{"compound": "tetragonal CrFeV", "space_group": "P4/nmm", "method": "DFT-LDA", "density of states within about 0.2 eV of the Fermi energy [states/eV per atom]": 0.817, "spin polarisation in the vicinity of the Fermi level [%]": -0.27, "largest on-site spin moment [Bohr magnetons]": 1.405}
{"compound": "tetragonal Al₄SbSe₃", "space_group": "I4/mmm", "method": "MACE-MPA-0 (machine-learned potential)", "softest optical mode frequency at q = 0 (negative if unstable) [cm⁻¹]": 38.17}